Computed values

With LAK on r²SCAN geometries, we obtain for a Zn atom (bonded to 5 O; to 4 O without the defect; 2.72 Å from the defect) at interstitial H (charge -1; as a hydroxyl; nearest metals Zn at 2.4 Å, Ga at 2.5 Å, Ga at 2.6 Å, Zn at 2.7 Å and Ga at 3.0 Å) in amorphous ternary oxide containing gallium and zinc in a mole ratio of 1 to 1 (remark: such values missed their lab check; a learned potential made the glass; metals trap two of the electrons; includes a lasting rearrangement of the glass; the sign means little, as η is near 1) a ⁶⁷Zn quadrupolar coupling constant C_Q of -7.6 MHz.